PET-OMat-S (machine-learned potential) run on Nb2Ni (Fmmm, orthorhombic) (remark: without LO-TO splitting) finished: top optical phonon = 220 cm⁻¹
DFT-PBEsol run on Mg4Pt2GaSn (P-6m2, hexagonal), uniaxial strain ∥ [1-100]: +1% finished: volume = 18.6 Å³ per atom
N12 run on Mo3CAs (Cmcm, orthorhombic) finished: energy of formation = -0.26 eV per atom
hybrid DFT (HSE06) run on CdSr4O5 (C2/m, monoclinic) finished: calculated band gap = 3.89 eV